Simulation summary

silicon-rich hydrogenated amorphous silicon nitride (SiN:H) with 13% H (modelled as Si52N56H16), one H2 molecule, at one cell's bottleneck, in a ring of 7 Si and 5 N atoms, centred 1.3 Å from the nearest atom of the undisturbed glass, closest contact H to H 1.54 Å by r2SCAN+rVV10 (remark: the glass is a bond-switching model) -> hop length 3.8 Å, maximum net displacement of a glass atom in the jump over the barrier 0.6 Å, single-jump Ea from the less stable side (coarser settings) 0.22 eV, diffusion barrier of that individual hop from its more stable site, with coarser settings 2.36 eV
Sn interstitial in a-LaAlO₃, defect charge +4, energetically preferred site of each cell, arithmetic mean over cells by r2SCAN (remark: this method missed its lab check; a learned potential made the glass) -> shortest Sn–X distance (X = any atom) 1.99 Å
clean (110) surface of molybdenum, Hf atom (bonded to 4 O, and to Mo of the surface) of intact adsorbed Hf(OiPr)4, adsorbed at an areal density of 0.65/nm² by PBEsol ΔSCF on r2SCAN+rVV10 geometries (remark: not checked against measurements; less sure for a transition metal in a compound) -> core-level Hf 4f7/2 binding-energy shift (relative to Hf bonded to 4 O in gaseous Hf(OiPr)4, after adding the adsorbate-free surface's work function) -1.04 eV
monoclinic HfO2 (P21/c), S on O's site next to Y on Hf's site, charge 0, spin 1/2, on the O site with 3 Hf at a mean 2.08 Å, about C1 symmetry, nucleus: Hf with 6 O at 2.05 to 2.24 Å and 1 S at 2.44 Å, 2.44 Å from the atom with the most spin by HSE06 (remark: this charge is never the stable one; the isotropic part lacks core polarization) -> isotropic hyperfine coupling constant of ¹⁷⁷Hf 6.89 MHz, dipolar ¹⁷⁷Hf hyperfine coupling constant T (A∥ = a_iso + 2T) 2.87 MHz